DFT results

[r2SCAN] NiRh3Pt12 (P4/mmm): E_form = -0.04 eV atom⁻¹
[r2SCAN] Sc4Hf3NbN8 (R-3m): E_form = -2.01 eV atom⁻¹
[r²SCAN+rVV10] Rb2Hg2Bi (Immm): E_form = -0.37 eV atom⁻¹
[r²SCAN+U] MgFeCrO4 (P4122): E_form = -2.35 eV atom⁻¹
[r2SCAN] Pd9CuAg2 (P4/mmm): E_form = -0.04 eV atom⁻¹
[r2SCAN] Nb2Pd8Pt (C2/m): E_form = -0.40 eV atom⁻¹
[r2SCAN] SrZn2GaGe (Imm2): E_form = -0.42 eV atom⁻¹
[r2SCAN] zincblende beryllium polonide: E_form = -0.13 eV atom⁻¹